Task: estimate the r2SCAN result for intermetallic Zr$_{3}$Co$_{2}$AuAl$_{3}$ (P$\bar{6}$2m) (remark: metallic, and in good metals electrons carry most of the heat).
Answer: bulk over shear modulus 1.68, longitudinal sound speed 5.84 km/s, transverse sound speed 3.37 km/s, mean sound speed 3.74 km/s, Debye temperature 434 K and minimum lattice thermal conductivity 1.1 W/(m K)